First-principles data

alpha-cristobalite SiO2 (101) surface carrying 4.9 × 10¹⁴ single silanols/cm², band of the rock of CH3 bonded to Si (the higher in wavenumber of 2 such; 2 modes per cell) at the reacting site after the step O-H* + SiMe3(NEt2) → O-SiMe2(NEt2)* + CH4, 1.6 nm² per periodic cell by GGA-PBEsol (remark: not checked against measurements; the product may have lower forms; rough, from few k-points) -> IR band intensity per simulation cell (sum over both field directions parallel to the surface) 200 km/mol